Simulation summary

| compound | symmetry | system | functional | remark | substitution energy [eV] |
|---|---|---|---|---|---|
| TiNi4Cu | F-43m | Hf substituting for Ti, 1 in 4 | DFT-HSE06 | - | -0.80 |
| La2TaNbO8 | P2 | point defect Zr_{La} (site 1 of 2), 1 in 4 | DFT-HSE06 | doubtful: it includes the strain energy of another functional's geometry | 2.14 |
| rock-salt ScSe | - | point defect Bi_{Sc}, 1 in 16 | DFT-r2SCAN | doubtful: it includes the strain energy of another functional's geometry | 5.59 |
| Pd4Si | Fdd2 | point defect Sn_{Si}, 1 in 6 | DFT-HSE06 | doubtful: the cell isn't fully relaxed | 0.71 |
| C15 LaRh2 | Fd-3m | point defect Ni_{Rh}, 1 in 16 | MACE-MPA-0 (machine-learned potential) | - | 0.33 |
| perovskite ZnGeO3 | Pnma | point defect P_{Zn}, 1 in 8 | r2SCAN+D3(BJ) | - | 3.75 |
| ScIrAu2 | P4/mmm | Ti substituting for Sc, 1 in 8 | DFT-r2SCAN | - | 1.28 |
| MgCd3Hg3S7 | P1 | point defect Sb_{Hg} (site 1 of 3), 1 in 6 | MACE-MPA-0 (machine-learned potential) | - | 0.80 |
| Au | C2/m | point defect Pt_{Au} (site 2 of 2), 1 in 27 | DFT (LDA) | doubtful: it includes the strain energy of another functional's geometry | 0.17 |
| Hf5Si3 | P6_3/mcm | point defect Cu_{Si}, 1 in 12 | DFT-r2SCAN | doubtful | 1.86 |
| MnCo3Ga4 | P4/mmm | point defect Pd_{Co} (8-fold site), 1 in 12 | PET-OMat-S (machine-learned potential) | - | -0.25 |
| ScCu3Ga2 | P6_3/mmc | point defect Mn_{Sc}, 1 in 6 | PET-OMat-S (machine-learned potential) | - | 1.74 |